Calculated properties

Calculations on a cluster of 5 Ni atoms on the bare RuO₂(110) surface (unreacted with the surface) with r2SCAN+rVV10 (remark: this method missed its lab check; the slab's magnetism may be an artefact) yield an E_upright/heaped − E_flat of -0.03 eV.
With PBEsol, we obtain for Rh_6/SiO₂(101) (α-cristobalite, 4.9 NH₂ nm⁻²) (unreacted with the surface) (remark: the same calculation in r2SCAN+rVV10 missed its lab check; may include a change of the surface itself; the program warned about an electronic state; the surface is metastable, as it has a lower form; the flat form isn't level) an E_upright/heaped − E_flat of -0.80 eV.
Calculations on a 5-atom Sb cluster on bare β-Si3N4(0001) (unreacted with the surface) with PBEsol (remark: the same calculation in r2SCAN+rVV10 missed its lab check; the surface is metastable, as it has a lower form) yield an E_upright/heaped − E_flat of 0.84 eV.